DFT results

Calculations on HfS2Br2 [C2/m] with HSE06+D3 yield a minimum first-shell distance around S of 2.046 Å and a maximum distance from S to its first-shell neighbors of 2.046 Å.
With DFT-HSE06, we obtain for MgBeZn4S6 [Cm] a minimum first-shell distance around S of 2.120 Å and a maximum distance from S to its first-shell neighbors of 2.443 Å.
Calculations on Ag2CdSnTeS2Se [Cm] with DFT-HSE06 yield a minimum first-shell distance around S of 2.439 Å and a maximum distance from S to its first-shell neighbors of 2.604 Å.